compound & space group & functional & V/N [Å^3/atom] \\
\hline
Rb$_{2}$YScSe$_{3}$S & Pm & LDA & 26.4 \\